First-principles data

We ran PET-MAD-S 1.6+D3(BJ) (machine-learned potential) on Al2BP2As in P3m1, no. 156 (biaxially strained by -1.5% in the (10-10) plane, cell otherwise fixed) and found that its energy relative to the unstrained cell is 6.645 meV/atom and its mean in-plane stress, positive in tension is -3.990 GPa.

We ran SevenNet-l3i5+D3(BJ) (machine-learned potential) on Sc2S2O6ClF in Pm and found that its bulk modulus is 38 GPa.